Simulation summary

rigid-ion Morse (force field) gives Mg4SnSiO8 in F-43m a G_VRH of 57.56 GPa, a Young's modulus E in the Hill approximation of 153.0 GPa, a highest Gamma-point phonon wavenumber of the calculated cell of 894.0 cm⁻¹, an alloy formation enthalpy from the Fd-3m parent compounds Mg2SnO4 and Mg2SiO4 of 29.05 meV/atom, a Poisson's ratio νH in the Hill approximation of 0.329 and a polycrystalline longitudinal sound velocity of 7.429 km s⁻¹.